First-principles data

compound & system & functional & remark & result \\
\hline
GaN:Sc (50 cat%), layered hexagonal structure with the layers fixed flat & clamped to the wurtzite phase's (0001) plane at +1% biaxial strain, one quasi-random Ga24Sc24N48 cell & PBEsol & not checked against measurements & ΔE vs. wurtzite film 113.1 meV per formula unit \\
gaseous trimethoxoaluminium (Al(OMe)3) & O atom (bonded to C and Al; one of 3 alike), isolated molecule & HSE06 ΔSCF on r2SCAN+rVV10 geometries & its lab check passed, but lacked some of these elements & O 1s binding energy (referenced to the vacuum level, calibrated to one measured line) 537.55 eV; O 1s BE shift from O with 2 bonded H neighbors in H$_2$O vapor -2.35 eV \\